According to DFT-HSE06, intermetallic HfNbZn6 in #123 has a formation energy of -0.2 eV atom⁻¹.

According to PET-OMat-S (machine-learned potential), HfTaPt4 in Pmmm has a formation energy of -0.9 eV atom⁻¹.

According to r2SCAN+rVV10, CuHfO3 (copper hafnium oxide) in #161 has a formation energy of -2.5 eV atom⁻¹.

At the DFT-HSE06 level, intermetallic ScIrGa in #187 shows a formation energy of -0.9 eV atom⁻¹.

According to WC, CsAuZnTe2 (cesium gold zinc telluride) in #67 (remark: doubtful: it includes the strain energy of another functional's geometry) has a formation energy of -0.5 eV atom⁻¹.

At the DFT-HSE06 level, KBiS2 (potassium bismuth sulfide) in #164 shows a formation energy of -0.8 eV atom⁻¹.

At the DFT-PBEsol level, CaMg2Al2Se6 (calcium magnesium aluminum selenide) in #1 shows a formation energy of -1.1 eV atom⁻¹.

According to DFT-HSE06, Sn4Se5S3 in Cm has a formation energy of -0.4 eV atom⁻¹.

At the r2SCAN+D3(BJ) level, Ga4Al3N5As2 in Cm (remark: doubtful: it includes the strain energy of another functional's geometry) shows a formation energy of -0.7 eV atom⁻¹.

According to DFT-HSE06, PdNiSi4 (palladium nickel silicide) in #166 has a formation energy of -0.3 eV atom⁻¹.

At the DFT-PBEsol level, BeS in Fm-3m shows a formation energy of -0.6 eV atom⁻¹. Experimentally, BeS (F-43m) has a formation enthalpy of -55.8 kcal/mol, or -1.21 eV/atom (298 K).

According to DFT-HSE06, intermetallic Mg2Pt5Cu in #139 (remark: doubtful: it includes the strain energy of another functional's geometry) has a formation energy of -0.7 eV atom⁻¹.

According to DFT-PBEsol, Co2Ni2GeSi in P4mm has a formation energy of -0.3 eV atom⁻¹.

According to DFT-PBEsol, InGa5N6 (indium gallium nitride) in #157 has a formation energy of -0.5 eV atom⁻¹.

At the DFT-r2SCAN level, AgSn2Sb3 in Cc (remark: doubtful: it includes the strain energy of another functional's geometry) shows a formation energy of 0.0 eV atom⁻¹.

According to MS-B86bl, intermetallic RhZnCu4 in #216 has a formation energy of 0.1 eV atom⁻¹.

At the DFT-PBEsol level, Ga4CO4 in #82 shows a formation energy of -1.3 eV atom⁻¹.

According to WC, La2RhGa in P4/mmm has a formation energy of -0.5 eV atom⁻¹.

According to SevenNet-0 (machine-learned potential), Ag6TeSe6 in R-3m has a formation energy of -0.1 eV atom⁻¹.

According to DFT-PBEsol, CsAgPdO2 (cesium silver palladium oxide) in #12 has a formation energy of -0.5 eV atom⁻¹.

At the DFT-r2SCAN level, KLu2NbO6 (potassium lutetium niobium oxide) in #12 shows a formation energy of -3.3 eV atom⁻¹.

According to SevenNet-l3i5 (machine-learned potential), intermetallic Mn2Co4In3Ga3 in #139 has a formation energy of 0.0 eV atom⁻¹.

According to DFT-r2SCAN, CaYNO in #123 has a formation energy of -2.6 eV atom⁻¹.

According to rVV10, Cu2TeCl6 in #148 has a formation energy of -0.7 eV atom⁻¹.

At the SevenNet-l3i5 (machine-learned potential) level, TiTa7 in P4/mmm shows a formation energy of 0.0 eV atom⁻¹.

At the optB88-vdW level, BiIn2LaTe6 (bismuth indium lanthanum telluride) in #8 (remark: doubtful: it includes the strain energy of another functional's geometry) shows a formation energy of -0.5 eV atom⁻¹.

At the DFT-r2SCAN level, CrBiO4 in C2/c shows a formation energy of -1.7 eV atom⁻¹.

According to PET-OMat-S (machine-learned potential), intermetallic HfTiV4 in #216 has a formation energy of 0.1 eV atom⁻¹.

According to DFT-PBEsol, Sc3CuAl3Ge2 (scandium copper aluminum germanide) in #189 has a formation energy of -0.7 eV atom⁻¹.

At the BLYP level, RbCl (rubidium chloride) in #160 shows a formation energy of -2.2 eV atom⁻¹. As measured, RbCl (B1, Fm-3m) has a formation enthalpy of -435.4 kJ/mol, or -2.256 eV/atom (298.15 K).

At the DFT-r2SCAN level, La3Ti3Al2C2 (lanthanum titanium aluminum carbide) in #69 shows a formation energy of -0.2 eV atom⁻¹.

At the DFT (LDA) level, MAX-phase Ti2GaN shows a formation energy of -1.5 eV atom⁻¹.